First-principles data

Task: estimate the r²SCAN result for intermetallic Ti₂WPt (space group P4/mmm) (remark: metallic, and in good metals electrons carry most of the heat).
Answer: K/G 3.20, longitudinal acoustic velocity 4.83 km s⁻¹, shear sound velocity 2.27 km s⁻¹, vm 2.55 km s⁻¹, Debye characteristic temperature 304 K and glass limit of κ_lat 0.83 W/(m·K)

Task: estimate the r²SCAN result for intermetallic La₈Ir₄Ag (space group C2/m) (remark: metallic, and in good metals electrons carry most of the heat).
Answer: K/G 3.41, longitudinal acoustic velocity 2.72 km s⁻¹, shear sound velocity 1.25 km s⁻¹, vm 1.41 km s⁻¹, Debye characteristic temperature 133 K and glass limit of κ_lat 0.29 W/(m·K)

Task: estimate the r2SCAN+rVV10 result for Bi3InTe6 (space group R3m).
Answer: K/G 2.98, longitudinal acoustic velocity 2.42 km s⁻¹, shear sound velocity 1.17 km s⁻¹, vm 1.31 km s⁻¹, Debye characteristic temperature 121 K and glass limit of κ_lat 0.25 W/(m·K)

Task: estimate the r2SCAN+U result for lanthanum vanadium oxide (La₃VO₆) (space group Cmc2₁).
Answer: K/G 2.67, longitudinal acoustic velocity 5.55 km s⁻¹, shear sound velocity 2.77 km s⁻¹, vm 3.11 km s⁻¹, Debye characteristic temperature 367 K and glass limit of κ_lat 0.97 W/(m·K)

Q: What does r²SCAN give for strontium silver germanide (Sr₄Ag₃Ge) (space group Pmm2) (remark: metallic, and in good metals electrons carry most of the heat)?
A: The K/G is 2.01, the longitudinal acoustic velocity is 3.27 km s⁻¹, the shear sound velocity is 1.79 km s⁻¹, the vm is 1.99 km s⁻¹, the Debye characteristic temperature is 188 K and the glass limit of κ_lat is 0.38 W/(m·K).

Q: What does r²SCAN give for intermetallic CaMgAu₂Ga₂ (space group P3̄m1) (remark: metallic, and in good metals electrons carry most of the heat)?
A: The K/G is 2.23, the longitudinal acoustic velocity is 3.75 km s⁻¹, the shear sound velocity is 1.99 km s⁻¹, the vm is 2.22 km s⁻¹, the Debye characteristic temperature is 244 K and the glass limit of κ_lat is 0.58 W/(m·K).

Q: What does r²SCAN give for Mg2ZnWO6 (space group R3)?
A: The K/G is 1.84, the longitudinal acoustic velocity is 6.48 km s⁻¹, the shear sound velocity is 3.64 km s⁻¹, the vm is 4.05 km s⁻¹, the Debye characteristic temperature is 548 K and the glass limit of κ_lat is 1.6 W/(m·K).

Q: What does r2SCAN+rVV10 give for InGa3Sb4 (space group P-43m)?
A: The K/G is 1.73, the longitudinal acoustic velocity is 4.08 km s⁻¹, the shear sound velocity is 2.33 km s⁻¹, the vm is 2.59 km s⁻¹, the Debye characteristic temperature is 248 K and the glass limit of κ_lat is 0.50 W/(m·K).